Computed values

| Compound | Symmetry | expt. | Theory | Formation energy [eV per atom] |
|---|---|---|---|---|
| rhombohedral Bi2GeTe4 | R-3m, rhombohedral | formation enthalpy -114 kJ/mol, or -0.169 eV/atom | r2SCAN | -0.19 |
| La4C2Br5 | Immm | - | r2SCAN+rVV10 | -1.70 |
| rhombohedral Nb3Rh17 | R-3m, rhombohedral | - | PBE | -0.30 |
| CsKCu4Si2 | P63/mmc | - | r2SCAN+rVV10 | -0.05 |